r2SCAN predicts that the (110) surface plane of ZnYMgCa (P4mm) (12.6 Å film) has a mean distance to the nearest neighbour of 3.085 Å, a distance between the film's outermost nuclei of 10.61 Å and a shortest distance between two atoms of 2.943 Å.